{"formula": "Al6As2GaInP6", "sg": "Cm, #8", "xc": "DFT (PBE)", "remark": "doubtful: it includes the strain energy of another functional's geometry", "mixing energy relative to GaAl3P3As and InAl3P3As in the R3m structure [meV atom⁻¹]": -0.679}